SOGGA run on Ga7Al3 (P-1), tin-for-gallium substitution (site 4 of 4), 1/28 substitution (remark: doubtful: the cells may differ in a second way, such as a distortion that only some of them made, so their differences needn't come from the stated change) finished: density of states within about 0.4 eV of the Fermi energy = 0.367 states/eV per atom
DFT (PBEsol) run on Y2ScIn2 (P4/mbm) finished: compression modulus = 65 GPa
DFT (PBEsol) run on Fe2SnBiO6 (R3), neutral antisite bismuth on the tin sublattice, periodic cell with 40 atoms (remark: not the ground state) finished: density of states within about 0.4 eV of the Fermi energy = 0.526 states/eV per atom, spin polarisation in the vicinity of the Fermi level = -79.72 %, net magnetic moment of the simulation cell (spin only) = 36.9 Bohr magnetons, max. atomic spin moment m_s = 3.701 Bohr magnetons
r2SCAN+rVV10 run on HfRe2S3Se2Te (Cm) finished: V/N = 20.7 Å³/atom
TM run on Y8Ge5Te (I-4) finished: density of states within about 0.4 eV of the Fermi energy = 0.685 states/eV per atom
r2SCAN meta-GGA run on Rb2ZrCl4Br2 (I4/m), tantalum-for-zirconium substitution, 1/4 substitution finished: net magnetic moment of the simulation cell (spin only) = 0.999 Bohr magnetons, max. atomic spin moment m_s = 0.734 Bohr magnetons
BLYP run on Ru2Al3 (I4/mmm), (101) surface, 9.0 Å film finished: surface energy σ = 1.92 J m-2
EAM (force field) run on Au8Ag (I4/mmm), (110) surface, 6.1 Å film finished: surface energy σ = 1.10 J m-2
TM run on Al2B2PSb2As (Cm) finished: density of states within about 0.4 eV of the Fermi energy = 0.120 states/eV per atom
HSEsol run on Ti3PdNi2(110) surface (P4/mmm), 7.9 Å thick finished: density of states within about 0.2 eV of the Fermi energy = 0.705 states/eV per atom
r2SCAN0 run on K3Ni2F7 (I4/mmm), oxygen-for-fluorine substitution (site 3 of 3), 1/14 substitution (remark: not the ground state) finished: calculated electronic gap between occupied and empty levels = 3.977 eV, net magnetic moment of the simulation cell (spin only) = 9 Bohr magnetons, max. atomic spin moment m_s = 1.857 Bohr magnetons
r2SCAN meta-GGA run on SrPd4Si (Pmma), neutral strontium interstitial, 24-site supercell, all Δμ = 0 relative to the elemental phases (remark: doubtful) finished: formation enthalpy = 1.43 eV
DFT (PBEsol) run on Sr2Ag4In3Al (P-4m2), neutral strontium vacancy, periodic cell with 30 atoms finished: density of states within about 0.4 eV of the Fermi energy = 0.488 states/eV per atom
HSE06 hybrid DFT run on La2Ag3GaAl4 (P-4m2), Cd substituting for Ga, 1 in 4 finished: energy of substitution = 0.59 eV
DFT (PBEsol) run on zinc-blende InSb, scandium-for-indium substitution, 1/16 substitution finished: calculated electronic gap between occupied and empty levels = 0.000 eV
r2SCAN meta-GGA run on Zr2Zn3(100) surface (P4/mbm), 9.7 Å thick finished: density of states within about 0.2 eV of the Fermi energy = 0.610 states/eV per atom